Computed values

DFT (PBE) predicts that ordered AlP0.5As0.5 in P3m1 has a harmonic average of the effective mass of holes over crystal directions of 0.378 m₀. PBE+D3 predicts that gamma-GaSe (+1% equibiaxial strain in (0001)) has a harmonic average of the effective mass of holes over crystal directions of 0.173 m₀, a strain energy E_s of 1.562 meV atom⁻¹ and an average in-plane stress (σ_xx + σ_yy)/2 (tensile > 0) of 1.029 GPa. As measured, GaSe (phase not stated) has a hole mass of 0.5 m_e (density-of-states, approximate value, p-type, Hall constant). rSCAN gives TiV3O8 in Cm an average DOS within approximately ±0.4 eV of the Fermi level of 0.252 states/eV per atom, a spin polarization ratio near the Fermi energy of 99.65 % and a largest single-site spin moment (m_max) of 1.226 Bohr magnetons. LDA (VWN) predicts that a free-standing 2D crystal of MnBi2S2Te2 has a largest single-site spin moment (m_max) of 4.311 Bohr magnetons. DFT (LDA) gives Cd2ZnO3 in C2/m (lattice parameters set to Sn2ZnO3 values) a computed E_g of 0.00 eV. DFT (PBEsol) predicts that ZrTi2NiSi4 in Pm has an average DOS within approximately ±0.2 eV of the Fermi level of 0.579 states/eV per atom. MACE-MPA-0 (machine-learned potential) predicts that NbPtAl2 in I-4m2 has an elastic stiffness c44 of 61.64 GPa and a Poisson's ratio (Hill) of 0.361. rev-vdW-DF2 predicts that YIn2Al2N5 in Cm (+2% uniaxial strain along [010]) has a computed smallest valence-to-conduction band gap at the same k-point of 1.377 eV. DFT (PBE) predicts that GaAl2As3 in I-4m2 (remark: doubtful) has a low-frequency dielectric constant of 13.2. HSE06@PBE gives ordered In0.25Ga0.75Te in P3m1 a computed E_g of 0.68 eV. DFT (PBEsol) predicts that BaCu2S3 in Cmcm (lattice parameters set to BaFe2S3 values) has a ⟨d_NN⟩ of 2.382 angstrom and a mean distance between the copper site and the 4 closest atoms of 2.250 angstrom. DFT (PBE) predicts that YFe2 in P6_3/mmc (remark: doubtful: it includes the strain energy of another functional's geometry) has a formation energy of -0.01 eV per atom.